Q: What does optB88-vdW//r2SCAN+rVV10 give for the reaction N-H* + MoOCl4 → N-MoOCl3* + HCl on (111) face of TiN with a complete NH adlayer in the bulk-continuation nitrogen sites (in-plane cell area 0.93 nm²) (remark: r2SCAN+rVV10 missed its lab check on barriers; crowded by its periodic images; its electronic state is in doubt; the adsorbed molecule is an ion; the path was followed in a higher electronic state; the saddle may be that of another motion)?
A: The activation barrier (from the adsorbed state) is 2.16 eV.

Q: What does HSE06-D3(BJ)//r2SCAN+rVV10 give for the reaction Ru(chd)(CO)2* + H2 → Ru(chd)(CO)(H2)* + CO on a-HfO2:OH (6.7 per nm²) with Ru(chd)(CO)2* from the Ru(chd)(CO)3 → Ru(chd)(CO)2* + CO step (in-plane cell area 1.19 nm²) (remark: not checked against measurements; one patch of a glass that a learned potential made)?
A: The activation barrier (from the adsorbed state) is 1.54 eV, the transition-state energy (relative to the separated reactants) is 1.42 eV, the reaction energy (from the separated reactants to the adsorbed products) is 1.36 eV, the reaction energy (from the separated reactants to the separated products) is 1.49 eV and the desorption energy of the gaseous product is 0.12 eV.